formula & system & theory & remark & total spin magnetic moment of the cell [μB] & maximum local spin moment [μB] \\
\hline
Sc2Se2Te & neutral missing Te atom in a sheet, 35-atom cell & PBE & doubtful: the moment doesn't fit the electron count, so bands are partly filled on this k-mesh & 0.755 & 0.100 \\